Simulation summary

crystal  space group  functional  bulk elastic modulus [GPa]  expt.
Li8SeS3  Pm-3m  WC  37  -
HfGeO4  P21/c  DFT-PBEsol  224  HfGeO4 (I41/a): bulk modulus 242 GPa